- 4H-carborundum, tungsten incorporated on the carbon sublattice (WC), 4H, neutral W_C(h), relaxed off-center, W_i–V_C-like, isotropic average: PBEsol (partly with r2SCAN force constants) + T-matrix and Boltzmann transport (remark: the same calculation in r2SCAN missed its lab check; from a small supercell, whose images affect the defect strongly) lattice thermal conductivity at 300 K (1e17 defects/cm³) 415 W/(m K), lattice thermal conductivity at 300 K (1e18 defects/cm³) 364 W/(m K), lattice thermal conductivity at 300 K (1e19 defects/cm³) 241 W/(m K), lattice thermal conductivity at 300 K (1e20 defects/cm³) 94.7 W/(m K)